Computed values

vdW-DF2 run on CoCuSi2 [Pmc21], Pd-for-Co substitution, on 1 of 8 sublattice sites (remark: doubtful: it includes the strain energy of another functional's geometry) finished: substitution energy = 0.53 eV
PBE run on Mg3SSe2(11-20) [P3m1], 6.2 Å slab finished: electron affinity = 3.26 eV
vdW-DF-C09 run on LaYScAlO6 [R3] finished: electron effective mass = 1.74 electron masses
PBE+D3(BJ) run on WSSe [P-3m1], sheet, 4 layers finished: hole mass (harmonic mean over directions) = 0.642 m_e
PBE run on Si6GeC5 [Pm] finished: formation energy = 0.32 eV per atom
PBE run on ordered ZnTe0.5S0.5 [P-4m2] finished: density = 4.897 g/cm³, mean distance to the nearest neighbour = 2.473 Å, mean distance from Te to its 4 nearest neighbours = 2.625 Å, mean distance from S to its 4 nearest neighbours = 2.422 Å
HSE06@PBE run on Ga2AlAs3 [P3m1], (11-20) surface, 4.0 Å film finished: calculated band gap = 2.41 eV
PBE run on CdInAlO4 [R3m] finished: bulk modulus = 147 GPa
PET-MAD-S 1.6 (machine-learned potential) run on NbW3S5Se3 [Cm], neutral vacancy on the W sublattice (next to 5 S and 1 Se), pure-element reservoirs, 24-atom supercell (remark: doubtful: it includes the strain energy of another functional's geometry) finished: formation energy = 5.30 eV
PBE run on MgNi2AgGe2 [Pmn21] finished: formation energy = -0.22 eV per atom
optB88-vdW run on Ti3VCN(100) [Imm2], 8.1 Å slab finished: density of states within about 0.2 eV of the Fermi level = 0.744 states/eV per atom
rev-vdW-DF2 run on SbVSe4 [P-6m2], (0001) biaxial strain ε∥ = +2%, ordered-cell indexing finished: density of states within about 0.4 eV of the Fermi level = 0.583 states/eV per atom, spin polarisation near the Fermi level = -7.33 %, largest spin moment on one atom = 0.989 μB
PBE run on Sb3In2(10-11) [P-3m1], 10.7 Å slab finished: surface energy = 0.25 J/m²
r2SCAN run on HfAl [P4/mmm] finished: density of states within about 0.4 eV of the Fermi level = 0.651 states/eV per atom
PBE run on HfZrVN3 [P3m1], F-for-N substitution (next to 3 V and 3 Zr), 16.7% F-doped (remark: doubtful) finished: change in volume per atom = 17.84 %
r2SCAN run on K2WCl6 [Fm-3m] finished: density = 3.378 g/cm³, mean distance to the nearest neighbour = 2.610 Å, lattice constant a = 9.773 Å, mean distance from K to its 12 nearest neighbours = 3.456 Å; vs experiment: a = 9.88 Å (K2PtCl6 type)
optB88-vdW run on SnGe2SeTe2 [P3m1], Ga substituting for Ge (3-fold site), 1 in 8 finished: substitution energy = -0.04 eV
r2SCAN run on alpha-Cr(001), 12.7 Å slab (remark: doubtful) finished: work function = 3.70 eV; vs experiment: Cr (Im-3m): work function 4.37 eV (clean surface)
r2SCAN+rVV10 run on ordered Mg0.5Cd0.5Te(11-20) [R3m], 11.6 Å slab finished: calculated smallest direct gap = 2.162 eV
GLLB-SC run on ordered GaTe0.5Se0.5 [P63mc], freestanding sheet, layer number N = 1 finished: electron effective mass = 0.18 electron masses
PBEsol run on ordered Ge0.5Si0.5C [R3m] finished: volume = 11.1 Å³ per atom
HSE06 run on CuPt-ordered InP0.5As0.5(11-20), 4.2 Å slab finished: calculated band gap = 2.35 eV
rSCAN run on LiAgF2(100) [Pmn21], 6.3 Å slab finished: ionization energy = 6.63 eV
PBEsol run on Ba3Mn2O8 [R-3m] finished: largest spin moment on one atom = 1.573 μB
rSCAN run on NiAsO3 [R3m] (remark: doubtful) finished: density of states within about 0.4 eV of the Fermi level = 0.316 states/eV per atom
HSE06 run on orthorhombic V2O5 [Pmmn], Sn-for-vanadium substitution, 25% Sn-doped finished: calculated widest gap near the Fermi level = 1.796 eV, calculated gap between filled and empty levels = 0.000 eV, net spin moment of the cell = 1 μB, largest spin moment on one atom = 0.695 μB; vs experiment: undoped V2O5 (Pmmn): band gap 2.3 eV
r2SCAN run on BN [Fmm2], freestanding sheet, 2-layer slab finished: hole mass (harmonic mean over directions) = 0.692 m_e
MACE-MPA-0+D3(BJ) (machine-learned potential) run on GaAlN2 [Pmn21], As substituting for N (next to 1 Al and 3 Ga), 1 in 16 finished: substitution energy = 4.04 eV
PBEsol run on NiAl6 [R-3m] finished: density of states within about 0.2 eV of the Fermi level = 0.398 states/eV per atom
LDA run on CaAg(001) [Cmcm], 4.6 Å slab finished: work function = 3.35 eV
PBE+D3(BJ) run on WMoSe3Te [P3m1], I-for-Se substitution (site 2 of 6), on 1 of 18 sublattice sites finished: lattice constant a = 3.337 Å, lattice constant c = 26.14 Å, mean distance from the doped site to its 3 nearest neighbours = 2.786 Å, change in volume per atom = 1.332 %
PBE+D3 run on ordered Si0.5Ge2.5N4 [Pm], neutral vacancy on the Ge sublattice (site 1 of 5), 28-atom host supercell finished: calculated widest gap near the Fermi level = 1.399 eV, calculated gap between filled and empty levels = 0.021 eV